H interstitial near the amorphous Al2O3/amorphous SiO2 interface (host a-SiO2, depth from interface 1: 4.7 Å, bonded neighbors: 1 O at q = +1, 1 Si at q = -1) was studied in DFT (r2SCAN) (remark: one site in one model; a metastable level in HSE06; includes a wider rearrangement of the stack; the H stays a proton, with its electrons on the stack's own atoms; not converged with the cell's size; the same calculation in HSE06 missed its lab check), where its Et − Ev (+1/0), a-Al2O3 equals 3.69 eV.

Within hybrid DFT (HSE06), an In vacancy near where Al2O3 meets the cation-terminated (001) face of In0.5Ga0.5As (6.4 Å into the In0.5Ga0.5As from interface 2, the lower cation-terminated (001) face of In0.5Ga0.5As against Al2O3, at a site bonded to 4 As) (remark: one site in one model; the defect moves or rebonds away from this site; this method missed its lab check) is found to have an Et − Ev (+1/-2), a-Al2O3 of 2.35 eV and a (+1/-2) charge transition level below the CBM of amorphous Al2O3 of 3.09 eV.

the C interstitial near the Al2O3/4H-SiC(0001) interface (amorphous Al2O3 on 4H-SiC(000-1) (C face), interface no. 2, 4.4 Å from the interface into the Al2O3, coordinated by 1 Al + 2 O at q = +2 and by 3 Al + 1 O at q = -2) was studied in hybrid DFT (HSE06) (remark: one site in one model; a metastable level; includes a wider rearrangement of the stack; not converged with the cell's size; this method missed its lab check), where its Et − Ev (+1/0), a-Al2O3 equals 2.99 eV and its (+1/0) charge transition level below the CBM of amorphous Al2O3 equals 2.45 eV.

O interstitial near the amorphous Al2O3/amorphous InGa3Zn2O8 interface (distance to interface 2 = 6.9 Å, in a-InGa3Zn2O8, CN(O) = 2 at q = +2, CN(Ga) = 1 and CN(In) = 2 at q = -2) was studied in hybrid DFT (HSE06) (remark: one site in one model; a metastable level; includes a wider rearrangement of the stack; the defect moves or rebonds away from this site; not converged with the cell's size; its depth differs with its charge; this method missed its lab check), where its Et − Ev (-1/-2), a-Al2O3 equals 0.92 eV and its (-1/-2) charge transition level below the CBM of amorphous Al2O3 equals 4.51 eV.